Crystal & Space group & System & Functional & Remark & Mean Fermi velocity [×10⁵ m/s] \\
\hline
NaSn$_{5}$ & P-42$_{1}$m, tetragonal & relaxed using the r2SCAN functional & HSE06 hybrid DFT & - & 13.0 \\
Ta2NiSe5 & Cmcm & r2SCAN structure, axes a < b < c & r²SCAN + SOC & without dispersion, so weakly bound layers or chains may lie too far apart & 2.51 \\
SrPd2Bi2 & P21/m & r2SCAN structure, axes b < a < c & LAK & without dispersion, so weakly bound layers or chains may lie too far apart & 6.27 \\
BaZnSi & P63/mmc & r2SCAN structure & r2SCAN meta-GGA & - & 4.96 \\
AgCd & Pm-3m, cubic & relaxed using the r2SCAN functional & HSE06 hybrid DFT & the lattice has imaginary phonons at 295 K in one or more functionals & 17.4 \\
D03 LaMg$_{3}$ & - & relaxed using the r2SCAN functional & DFT (PBEsol) & - & 5.54 \\
YZnGe & P6$_{3}$/mmc, hexagonal & relaxed using the r2SCAN functional & r²SCAN + SOC & - & 5.79 \\
YCu$_{4}$In & F-43m, cubic & relaxed using the r2SCAN functional & LAK & its Fermi surface is small, so slight doping could change this greatly & 4.03 \\